Simulation summary

α-quartz SiO2(0001) with a geminal silanol density of 9.7 nm⁻², etch step (*O)SiF3 + FNO(g) → *ONO + SiF4(g) (FNO breaking the last Si-O back bond; once the site has reacted with 1 HF), A_cell = 1.44 nm² | r2SCAN+rVV10 (remark: not checked against measurements; a better way to the gas may need less) | E_des of the gaseous product: 0.49 eV
hydroxylated monoclinic-phase HfO2 (-111), OH site density 2.3 per nm² terminal plus 2.3 per nm² bridging, reaction O-Zr(C5H5)(NMe2)2* + H2O → O-Zr(C5H5)(NMe2)(OH)* + HNMe2 (co-reactant's ligand exchange; following O-H* + ZrCp(NMe2)3 → O-Zr(C5H5)(NMe2)2* + HNMe2; the grafted Zr is bonded to two O of the surface), in-plane supercell area 1.31 nm² | rev-vdW-DF2//r2SCAN+rVV10 (remark: not checked against measurements; includes a rearrangement after desorption) | energy required to desorb the gaseous product: -1.05 eV
Si(111) with one H bonded to every outermost Si atom, etch step (*Si)SiBr3 + Br(g) → *Si• + SiBr4(g) (Br• breaking the last Si-Si back bond; once the site has reacted with 2 HBr), 1.15 nm² slab cell | rev-vdW-DF2//r2SCAN+rVV10 (remark: not checked against measurements; its electronic state is in doubt; the path was followed in a higher electronic state) | E_des(product): 0.38 eV
β-Si3N4(0001) (F: 6.0 nm⁻², NH: 6.0 nm⁻²), etch step (*N)2(*NH)SiF + HF(g) + H2O(g) → (*N)(*NH)SiF2 + *NH + H2O(g) (HF breaking the Si-N back bond (to *N), with H2O as the proton's relay), A_cell = 1.50 nm² | HSE06-D3(BJ)//r2SCAN+rVV10 with a CCSD(T) cluster correction (remark: not checked against measurements; a better way to the gas may need less) | E_des of the gaseous product: 0.39 eV
otherwise clean GaAs(001)-c(4×4)α, reaction AsH3(g) + Cl* → AsH2* + HCl(g) (exchange with a surface group; the molecule's H atom bonds to the surface group's Cl atom, and the rest of the molecule stays on the surface) at a surface Ga atom, a neighbouring As bears H, the dimer is the middle one of its block, 1.28 nm² cell | r2SCAN+rVV10 (remark: not checked against measurements; includes a rearrangement after desorption) | energy required to desorb the gaseous product: -0.18 eV